compound  space group  system  theory  remark  result
the reaction Sc(acac)* → Sc(CH3C(O)CHC(CH2)O)* + H* on Sc/Si-terminated ScSi(010) (axes c < a < b)  -  acac: acetylacetonate  RPBE//rev-vdW-DF2  the program warned about an electronic state; the barrier may be too low, as DFT didn't follow the whole path  transition-state energy relative to the adsorbed reactant 0.98 eV
Mg-substituted m-phase Hf0.5Zr0.5O2 (P21/c) with a Mg cation fraction of 3.12% and a compensating O-vacancy fraction of 1.56%  -  film constrained in plane to the (001) net of the polar phase, biaxially strained by +2%, own lowest-energy orientation, alloy modeled by one Zr16Hf15MgO63 SQS  r²SCAN+rVV10  -  effective CN of O 3.4; average first-shell bond length of O 2.131 Å
cubic Mo  Im-3m, #229  vacancy-mediated jump of one Pt solute atom into an adjacent vacant Mo site, migration path of 2.73 Å, initial-to-final site vector (0.5, 0.5, 0.5) in crystal coordinates  r²SCAN + a wind-force scattering model  this method missed its lab check; its sign is often wrong in transition metals  electron-wind parameter K = ρZ_wind for I ∥ jump vector, counted negative when the wind drives the atom along the electron flow -183 μΩ cm
the aqueous cleavage of the Si-N bond of Si(NHSiH3)3-NH2 (a cluster model of silicon nitride) by HF2⁻  -  3 further explicit waters, etchant at 1 mol/L, associative path  ωB97M-V/C-PCM//B3LYP-D4  this method missed its lab check; the change with temperature is unreliable; ωB97M-V's Si-N barriers are far below those from measured etch rates  log10(k_Eyring/s⁻¹) per bond at 80 °C with 1 mol/L etchant 3.7
pair of neutral He and Se atoms in vacuum  -  in the lowest electronic state located  scalar-relativistic r²SCAN  -  energy of the highest occupied orbital at an internuclear distance of 2.2 Å -5.88 eV; energy of the highest occupied orbital at an internuclear distance of 2.4 Å -5.91 eV; energy of the highest occupied orbital at an internuclear distance of 2.6 Å -5.93 eV; energy of the highest occupied orbital at an internuclear distance of 2.8 Å -5.95 eV
MgO  Fm-3m  interstitial H, charge -1, no free-carrier scattering, 1e20 defects/cm³  PBEsol (partly with r²SCAN force constants) + T-matrix and Boltzmann transport  the same calculation in r2SCAN missed its lab check on dopants that give free carriers; the defect's scattering is probably a little low  κ_ph at 300 K for a 20 nm phonon-boundary scattering length 16.3 W/m·K; κ_ph at 300 K for a 100 nm phonon-boundary scattering length 25.0 W/m·K; κ_ph at 300 K for a 1000 nm phonon-boundary scattering length 33.0 W/m·K
amorphous In-Ga-Zn oxide (In:Ga:Zn = 3:1:2)  -  O atom (bonded to 2 In and 2 Zn; 3.65 Å from the defect) at an O vacancy (charge +2; the missing O was bonded to 3 In and 1 Ga; nearest metals Ga at 2.2 Å, In at 2.3 Å, In at 2.4 Å, In at 2.5 Å and Zn at 3.2 Å)  LAK on r²SCAN geometries  such values missed their lab check; a learned potential made the glass  nuclear quadrupole coupling constant C_Q of ¹⁷O 2.38 MHz
GaN  -  H–N complex (H_i–N_i), q = +1, S = 1/2, approximately C1 symmetry  PBEsol on HSE06 geometries  -  spin population summed over all Ga atoms 0.07 electrons; spin population summed over all H atoms 0.01 electrons; spin population summed over all N atoms 0.92 electrons
gas-phase dissociative electron attachment e⁻ + SiBr(OMe) → Si(OMe)⁻ + Br  -  -  B2GP-PLYP-D3(BJ)//ωB97X-D3(BJ)  not checked against measurements  E_th (thermochemical, 0 K) 3.53 eV
cubic RuSi  Pm-3m, #221  hydrogen trapped by the ruthenium vacancy  r²SCAN+rVV10 on rescaled r²SCAN geometries  not checked against measurements  log10 of the vacancy concentration per host atom required to trap 50% of the H at 100 °C -14.3; log10 of the vacancy concentration per host atom required to trap 50% of the H at 400 °C -8.0; log10 of the vacancy concentration per host atom required to trap 50% of the H at 800 °C -5.1
Pt(100) substrate with a pseudomorphic Ni coating  -  3 atomic layers thick  r²SCAN+rVV10  -  work function (WF) 4.60 eV; d_min between first-ML atoms and substrate Pt 2.57 Å; net Bader charge per atom of the first layer 0.23 e; abs(m_s) per atom in the topmost layer, Hirshfeld partitioning 0.87 μ_B; top-layer d-band center, ε_d − E_F -1.54 eV
the gas-phase abstraction Ru(EtCp)2 + OH → Ru(cyclo[C(CH2CH2)CHCHCHCH])(EtCp) + H2O  -  -  ωB97X-D3(BJ)  -  entropy change from separated reactants to the transition state on the doublet potential energy surface at 298 K and 1 bar -144.6 J/(mol K); zero-point energy correction to the activation enthalpy from separated reactants (doublet pathway) -4.1 kJ mol⁻¹
gaseous SnOI⁺  -  singlet, rearranged, cation of: iodooxotin  ωB97X-D3(BJ)  -  harmonic frequency 1 of 3 (lowest to highest) 141 1/cm; harmonic frequency 2 of 3 (lowest to highest) 597 1/cm; harmonic frequency 3 of 3 (lowest to highest) 613 1/cm
a-InGaZnO (In:Ga:Zn = 2:1:1)  -  Ga atom (bonded to 4 O; 3.64 Å from the defect) at an O vacancy holding two H (charge +2; as one H on metal and a hydroxyl; the missing O was bonded to 3 In and 1 Zn; nearest metals Zn at 1.8 Å, In at 2.1 Å, In at 2.4 Å, In at 2.4 Å and Ga at 3.8 Å)  LAK on r²SCAN geometries  such values missed their lab check; a learned potential made the glass  ⁷¹Ga QCC (C_Q) -12.2 MHz
Zn and Hf co-doped wurtzite AlN (16.7% and 16.7% of cation sites, respectively)  -  (0001) film, ε_xx = ε_yy = +1%, single SQS cell (Al32Zn8Hf8N48), single ferroelectric domain  PBEsol  not checked against measurements  piezoelectric modulus e33 2.54 C/m²; piezoelectric modulus e31 -0.64 C/m²; piezoelectric modulus e15 -0.25 C/m²; piezoelectric stress constant e31,f of a clamped thin film -2.02 C/m²
InGaZnO4 (amorphous, low density, 5.24 g/cm³)  -  H atom (neighbours In at 1.87 Å (which has 4 O), In at 1.90 Å (4 O); nearest O at 2.68 and 2.70 Å) at an O vacancy holding one H (charge +1; as H on metal; the missing O was bonded to 2 In and 1 Ga; nearest metals In at 2.0 Å, Ga at 2.0 Å, In at 2.1 Å, Ga at 3.0 Å and In at 3.5 Å)  HSE06 on r²SCAN geometries  such values missed their lab check, which had only other elements; a learned potential made the glass  quadrupolar coupling C_Q(²H) 0.061 MHz; EFG asymmetry parameter η 0.29
CH3C(CH3)C(CH3)CH3 on Ru(0001)  -  -  rev-vdW-DF2  this method missed its lab check  ΔE_ads (negative for stable adsorption) -1.19 eV; formation energy with CH4(g) and H2(g) as reference states 3.29 eV
gaseous RuO2Br  -  name: bromodioxoruthenium  ωB97M-V//ωB97X-D3(BJ)  -  ground-state spin multiplicity (2S + 1) 2
an O vacancy in amorphous In-Ga-Zn oxide (In:Ga:Zn = 5:1:6)  -  mean over sites, Fermi level at the conduction band minimum, against ½O2  HSE06 (relaxed in HSE06)  a learned potential made the glass; not checked against measurements; some of its traps are shallow in r2SCAN, and may ionise in a larger cell  formation energy in charge state 0 3.17 eV
WO2Cl2 + Si2H6 → W(SiH3O)2Cl2 (addition, gas phase)  -  -  ωB97M-V//ωB97X-D3(BJ)  not checked against measurements; strong spin-orbit coupling is left out  enthalpy change of the reaction at 298 K -99.7 kJ mol⁻¹; Gibbs free energy change for the reaction at 100 °C and 1 bar -52.1 kJ mol⁻¹; Gibbs free energy change for the reaction at 200 °C and 1 bar -37.0 kJ mol⁻¹; Gibbs free energy change for the reaction at 300 °C and 1 bar -21.6 kJ mol⁻¹; Gibbs free energy change for the reaction at 400 °C and 1 bar -6.0 kJ mol⁻¹
P-doped amorphous SiO2 (PSG) with eight Si atoms for every P atom (simulation cell Si32P4O74)  -  reaction Si-O + HCl → Si-Cl + H-O of one molecule with one Si-O bond, one 1.62 Å bond taken as typical, in a 141° Si–O–Si linkage with 4 O on the attacked Si and 2 Si on the leaving-group O, reactant state with the molecule nearby  r²SCAN+rVV10  the glass is a bond-switching model  separation between the Si under attack and the departing O 1.61 Å; interatomic distance from the attacked Si center to the Cl of the reacting molecule 3.42 Å; d(Cl_molecule–H_transferred) 1.36 Å; leaving O–transferred H separation 3.93 Å
aqueous reaction H8F2O5Si5 (SMILES F[Si]1(F)O[SiH2]O[SiH2]O[SiH2]O[SiH2]O1) + H2O → SiF2(OH)(OSiH2OSiH2OSiH2OSiH2OH)  -  non-ionized species at 1 mol·L⁻¹ in pure water, solvent not modeled explicitly  r²SCAN-D4/SMD//B3LYP-D4  checked against only a few measurements  free-energy change ΔG from reactants to products at 25 °C 19.0 kJ mol⁻¹
cubic ZrC  Fm-3m, #225  vacancy-assisted Ru migration, on the Zr sublattice, in a pair with one Zr vacancy  r2SCAN  not checked against measurements; a lower resting form isn't counted; a lower path may be missing; activation energies built on it missed their lab check  migration barrier in all three dimensions 4.00 eV; E_saddle,max (solute hops) − E_min (solute–vacancy pair) 3.83 eV
anatase TiO2 with 1 Ga for Ti and 1 interstitial H in 16 formula units  -  lowest arrangement found, stress-free  HSE06 on r²SCAN+rVV10 geometries  the same calculation in r2SCAN+rVV10 missed its lab check; the rutile cell can't hold a distortion that may lower it; these methods wrongly put other TiO2 phases below rutile  relative phase energy E − E(rutile) -67.7 meV per formula unit